First-principles data

compound  symmetry  system  method  remark  result
(101) surface of α-cristobalite SiO₂ with 4.9 Q³ silanols/nm²  -  band of the O-H stretch of hydrogen-bonded OH bonded to Si (one mode per cell) at the reacting site before the step O-HfCl3* + HCOOH → O-HfCl2(O2CH)* + HCl (earlier: HfCl4 binds at O-H and loses Cl as HCl), A_cell = 1.6 nm²  r2SCAN+rVV10  such values missed their lab check in r2SCAN+rVV10  harmonic wavenumber 3634 cm-1; harmonic wavenumber with D in place of H 2647 cm-1
A-La₂O₃  -  Si_La-Sr_La complex, charge 0, C1 but nearly Cs symmetry, local vibrational mode: the 2nd highest of 4  PBEsol at r2SCAN's lattice  its lab check passed, but had no case like this  harmonic wavenumber 825 cm-1
zinc-blende GaAs  F-43m  N on As's site next to a vacancy of As, charge +3, Cs symmetry, local vibrational mode: the 3rd highest of 3  HSE06 at r2SCAN's lattice  -  harmonic wavenumber (64-site cell, one k-point) 403 cm-1
bare Ir(111) surface  -  band of the up-and-down vibration of H bonded to three Ir (one mode per cell) at the reacting site after the step SiHMe3 → SiMe3* + H*, A_cell = 1.0 nm²  PBEsol  such values missed their lab check in r2SCAN+rVV10; the product may have lower forms  harmonic wavenumber 1173 cm-1
pristine α-Al₂O₃(0001)  -  band of the antisymmetric Al-O stretch of O bonded to three Al and Mo (mixed with the Al-F stretch of F bonded to Al and Mo; the lower in wavenumber of 2 such; one mode per cell) at the reacting site after the step MoF6 → MoF5* + F*, A_cell = 1.4 nm²  PBEsol  such values missed their lab check in r2SCAN+rVV10; the product may have lower forms; less sure, as it couples to atoms that were held  harmonic wavenumber 723 cm-1
bare Mo(110) surface  -  band of the O-C stretch of CH bonded to two C and O (mixed with the C-C stretch of CH3 bonded to C; one mode per cell) at the reacting site after the step AlMe2(OiPr) → AlMe(OiPr)* + Me*, A_cell = 1.1 nm²  r2SCAN+rVV10  such values missed their lab check in r2SCAN+rVV10; the product may have lower forms  harmonic wavenumber 824 cm-1; harmonic wavenumber with D in place of H 726 cm-1
amorphous InGaZnO₄ surface model (OH coverage = 6.9 nm⁻²)  -  band of the O-H stretch of weakly hydrogen-bonded OH bonded to Ga (one mode per cell) at the reacting site after the step O-H* + AlMe3 → O-AlMe2* + CH4, A_cell = 1.2 nm²  PBEsol  such values missed their lab check in r2SCAN+rVV10; one small patch, and a learned potential made the glass; the product may have lower forms  harmonic wavenumber 3602 cm-1
rhombohedral AlLaO₃  R3̄c  Hᵢ-Hᵢ complex, charge +2, Ci symmetry, local vibrational mode: the highest of 5, shared by the defect's H and H  RPBE at r2SCAN's lattice  -  harmonic wavenumber 3288 cm-1
bare Rh(111) surface  -  band of the rock of CH3 bonded to N (the highest in wavenumber of 3 such; one mode per cell) at the reacting site before the step NMe2* + H* → HNMe2 (earlier: HNMe2 dissociates at a bond to H), A_cell = 1.0 nm²  r2SCAN+rVV10  such values missed their lab check in r2SCAN+rVV10  harmonic wavenumber 1201 cm-1; harmonic wavenumber with D in place of H 1048 cm-1
MgO  -  B_Mg, charge +1, C3v symmetry, local vibrational mode: the 3rd highest of 3  RPBE at r2SCAN's lattice  its lab check passed, but had no case like this  harmonic wavenumber 721 cm-1
β-Si3N4(0001) with 6.0 NH2 and 6.0 NH per nm²  -  band of the antisymmetric Si-N stretch of NH bonded to two Si (mixed with the bend of NH bonded to two Si; 9 modes per cell), 1.5 nm² cell  rev-vdW-DF2  such values missed their lab check in r2SCAN+rVV10  harmonic wavenumber (intensity-weighted mean) 931 cm-1
hydroxylated monoclinic HfO₂(1̄11) with terminal and bridging OH densities of 2.3 and 2.3 nm⁻² respectively  -  band of the Mo-O stretch of O bonded to two Hf and Mo (mixed with the symmetric Hf-O stretch of O bonded to two Hf and Mo; one mode per cell) at the reacting site before the step O-MoF5* + H2O → O-MoF4(OH)* + HF (earlier: MoF6 binds at O-H and loses F as HF), A_cell = 1.3 nm²  rev-vdW-DF2  such values missed their lab check in r2SCAN+rVV10; other bonds also changed, which the equation doesn't show  harmonic wavenumber 673 cm-1
bare Ru(0001) surface  -  band of the rock of CH3 bonded to N (mixed with the antisymmetric N-C stretch of CH3 bonded to N; the 3rd highest in wavenumber of 4 such; one mode per cell) at the reacting site after the step Ta(NMe2)5 → Ta(NMe2)4* + NMe2*, A_cell = 1.0 nm²  r2SCAN+rVV10  such values missed their lab check in r2SCAN+rVV10; the product may have lower forms  harmonic wavenumber 1037 cm-1; harmonic wavenumber with D in place of H 810 cm-1
hydroxylated m-ZrO₂(001) (7.5 μ-OH per nm²)  -  band of the antisymmetric Zr-O stretch of OH bonded to two Zr (2 modes per cell) at the reacting site after the step O-H* + HfCl4 → O-HfCl3* + HCl, A_cell = 1.1 nm²  r2SCAN+rVV10  such values missed their lab check in r2SCAN+rVV10; the product may have lower forms; less sure, as it couples to atoms that were held  harmonic wavenumber (intensity-weighted mean) 531 cm-1; harmonic wavenumber with D in place of H 521 cm-1
Si₀.₅Ge₀.₅(100), dimers OH-terminated on Si and H-terminated on Ge, alternating sides along the row  -  band of the O-H stretch of OH bonded to Si (3 modes per cell) at the reacting site before the step O-H* + SiMe3(NMe2) → O-SiMe3* + HNMe2, A_cell = 1.2 nm²  rev-vdW-DF2  one random arrangement of the alloy  harmonic wavenumber (intensity-weighted mean) 3664 cm-1
Si(110) covered with hydrogen except at the reacting site  -  gain peak (mostly the symmetric B-H stretch of BH2 bonded to two Ge) in the infrared difference spectrum (after less before, reacting groups only, field normal to the surface, 20 cm-1 line width) of the step B2H6(g) → BH3* + BH3(g) (at two bonded surface atoms (bare Ge and bare Ge)), A_cell = 1.3 nm²  r2SCAN+rVV10  the product may have lower forms  harmonic wavenumber 2541 cm-1
AlN  -  B_Al-Nᵢ complex, charge +3, Cs symmetry, local vibrational mode: the 3rd highest of 5, shared by the defect's N and B  PBEsol at r2SCAN's lattice  the structure may be metastable in r2SCAN  harmonic wavenumber 1205 cm-1
wurtzite GaN  P63mc  B on Ga's site next to Mn on Ga's site, charge -1, C1 symmetry, local vibrational mode: the 2nd highest of 7  RPBE at r2SCAN's lattice  may lie within the host's longitudinal optical band  harmonic wavenumber 750 cm-1
4H-SiC  P6₃mc  S_C-Nᵢ complex, 4H polytype, charge +1, C1 symmetry, local vibrational mode: the 2nd highest of 2 found about its light atoms  RPBE at r2SCAN's lattice  may lie within the host's longitudinal optical band  harmonic wavenumber 965 cm-1
InP  -  Si_In-Hᵢ complex, charge 0, C3v symmetry, local vibrational mode: the 2nd highest of 7, a bend or wag of H across its bond to Si, 2-fold degenerate  RPBE at r2SCAN's lattice  -  harmonic wavenumber (64-site cell, one k-point) 882 cm-1
otherwise H-passivated Ge(001)-(2×1) surface  -  band of the rock of BH2 bonded to two Ge (mixed with the twist of BH2 bonded to two Ge; one mode per cell) at the reacting site after the step B2H6(g) → BH3* + BH3(g) (at the two atoms of one dimer (bare Ge and bare Ge)), A_cell = 2.6 nm²  PBEsol  the product may have lower forms  harmonic wavenumber 564 cm-1
ZrHfO₄  Pc  Al_Zr-N_O complex, polar orthorhombic phase, Hf and Zr in alternate (001) planes, charge +3, at a 3-fold site of O, C1 symmetry, local vibrational mode: the 2nd highest of 2, an asymmetric O-N-O stretch  PBEsol at r2SCAN's lattice  its lab check passed, but had no case like this  harmonic wavenumber 945 cm-1
bare Al(111)  -  band of the antisymmetric Ru-C stretch of CH bonded to two C and Ru (mixed with the skeletal bend at CH bonded to two C and Ru; 2 modes per cell) at the reacting site after the step RuCp2 → Ru(C5H5)* + C5H5*, 1.1 nm² cell  r2SCAN+rVV10  such values missed their lab check in r2SCAN+rVV10; the product may have lower forms  harmonic wavenumber (intensity-weighted mean) 334 cm-1; harmonic wavenumber with D in place of H 314 cm-1